Computed values

## gaseous P(NEt2)2(OH), name: bis(diethylamino)(hydroxy)phosphine
G0W0@ωB97X-D3(BJ)//ωB97X-D3(BJ) results
remark: not checked against measurements
ionisation energy of occupied level 21, counted from the highest, degenerate levels grouped: 20.6 eV
ionisation energy of occupied level 22, counted from the highest, degenerate levels grouped: 20.9 eV
ionisation energy of occupied level 23, counted from the highest, degenerate levels grouped: 22.8 eV
ionisation energy of occupied level 24, counted from the highest, degenerate levels grouped: 23.4 eV
ionisation energy of occupied level 25, counted from the highest, degenerate levels grouped: 24.2 eV
ionisation energy of occupied level 26, counted from the highest, degenerate levels grouped: 27.5 eV